Simulation summary

Within rev-vdW-DF2, AuLaSb₂ (P4/nmm, tetragonal) is found to have a bulk modulus of 70 GPa.